{"compound": "monoclinic AsCuO4", "space_group": "C2/c", "method": "DFT (r2SCAN)", "average electron effective mass [m_e]": 4.60}
{"compound": "orthorhombic HgC10N2H8Br2", "space_group": "Cmmm", "method": "r2SCAN+rVV10", "average electron effective mass [m_e]": 2.90}